Simulation summary

formula	space group	system	method	remark	magnetic moment [μB/atom]	measured
monoclinic MgCd2MnS4 (magnesium cadmium manganese sulfide)	Pm	-	r2SCAN	-	0.62	-
Fe2InSb	P-6m2	-	PBE	-	0.98	-
orthorhombic Ni-Fe compound NiFe7	Cmmm	keeping the NiCu7 lattice	WC	-	2.25	-
cubic Co2GeO4	Fd-3m	-	WC	-	0.86	-
MnFeIn4O8	F-43m	+2% biaxial strain in the (001) plane, other dimensions held	PW91	not the ground state	0.65	-
VSe2 (vanadium selenide)	-	atomically thin sheet, keeping the TaSe2 lattice	PBE	-	0.34	-
tetragonal Mn-Fe-Al compound MnFe2Al	I4/mmm	-	PBE	-	0.00	MnFe2Al (L21): saturation moment per atom 0.395 μB (spontaneous magnetisation at 4.2 or 5 K)
trigonal MnNbSb2 (manganese niobium antimonide)	P-3m1	-	PBE	-	0.89	-
cubic Mg4VN4 (magnesium vanadium nitride)	P-43m	ferromagnetically ordered	PBE	-	0.11	-
Fe2Co3Ni3	P-4m2	-2.4% biaxial strain in the (001) plane	PBEsol	-	1.49	-
hexagonal WVSe4 (tungsten vanadium selenide)	P-6m2	keeping the WMoSe4 lattice	PBEsol	-	0.15	-
rock-salt NiO	-	-	PBEsol	not the ground state	0.54	-
monoclinic MoSn2S6 (molybdenum tin sulfide)	C2/m	biaxial ε∥ = -2.4%, (001) plane	rev-vdW-DF2	-	0.08	-
orthorhombic Mn-Fe-Sn compound Mn5FeSn2	Amm2	keeping the Mn5FeGe2 lattice	r2SCAN	-	2.36	-
monoclinic NaCrTeS4	P2/m	-1.5% uniaxial strain parallel to [010]	PBE	-	0.43	-
rhombohedral Cr-Ni compound CrNi3	R-3m	biaxial ε∥ = -2.4%, (0001) plane	PBEsol	-	0.28	-
orthorhombic Fe-Pt-Ni compound FePtNi2	Pmmm	biaxial ε∥ = -2.4%, (001) plane	LDA	-	1.00	-
manganotapiolite (MnTa2O6)	-	-	r2SCAN	-	0.56	-
orthorhombic Fe-Co-Pt-Pd compound Fe3Co4PtPd4	Pmm2	-	r2SCAN	-	1.52	-
half-Heusler MnPtSb	-	-	SCAN	-	1.40	saturation moment per atom 1.38 μB (C1b, 0 K, slowly cooled from 850 C, ordered)
trigonal CdCu5O6 (cadmium copper oxide)	P3m1	at 8 GPa	PBE	doubtful	0.07	-
orthorhombic Cu-Mn-Sn compound Cu2MnSn	Cmcm	biaxial ε∥ = -0.75%, (100) plane	optB88-vdW	-	0.86	unstrained Cu2MnSn (L2_1, Fm-3m): saturation moment per atom 1.03 μB
hexagonal Fe2Se3O9	P63/m	+3% uniaxial strain parallel to [0001]	mBJ	not the ground state	0.71	-
hexagonal Ca-Li-Co compound CaLi9Co2	P6/mmm	-	PBEsol	-	0.23	-
orthorhombic Mn-Fe-Pt compound MnFe2Pt	Pmm2	uniaxially strained by +3% along [010], zero transverse strain	revTPSS	-	2.41	-
tetragonal Li2MnF6 (lithium manganese fluoride)	P42/mnm	-	RPBE	-	0.33	-
Au2CoIn	P3m1	on the lattice of Au2AgIn	MS2	-	0.46	-
Cr6CoCu	P-6m2	on the lattice of V6CoCu	PBE	-	0.28	-
C15 TaCo2	Fd-3m	+3.6% uniaxial strain along [001], other dimensions held	PBE	-	0.26	-
triclinic H12CuSnN2O6	P-1	-	r2SCAN+D3(BJ)	-	0.05	-
orthorhombic Mn-Fe-Ni compound Mn3FeNi4	Cmmm	-	PBE	-	2.07	-
LiV2O4 spinel	-	-4.5% uniaxial strain parallel to [001]	PBEsol	-	0.35	-